{"formula": "Mg7Ge7C2N12", "sg": "P-1, No. 2", "case": "intermediate defect pair", "xc": "PBE", "total spin moment ms of the cell [μ_B]": 0.000, "largest atomic spin magnetic moment [μ_B]": 0.000}